Simulation summary

1. Sc$_3$Bi$_2$ (R$\bar{3}$m, No. 166): r²SCAN lowest optical phonon at the zone centre (negative if imaginary) 39.01 cm⁻¹
2. NbSi4C2Ge3 (Imm2): MACE-MPA-0 (machine-learned potential) lowest optical phonon at the zone centre (negative if imaginary) 67.53 cm⁻¹